Calculated properties

Q: What does HSE06+D3(BJ) give for CuSbS$_4$ (#15)?
A: The volume is 24 Å³ per atom.

Q: What does LAK give for Ge (P43212) (-1.5% biaxial strain in the (001) plane)?
A: The energy relative to the unstrained cell is 5.022 meV/atom and the mean in-plane stress, positive in tension is -2.430 GPa.

Task: estimate the HSE result for PdAu$_2$AgIn (#156) (remark: without LO-TO splitting).
Answer: highest zone-center phonon 167 cm⁻¹

Task: estimate the LDA result for Al2SeSI2 (P-1) (remark: doubtful: it relaxed to a cell whose proportions differ from the given one's by over 8%).
Answer: electron effective mass 0.47 electron masses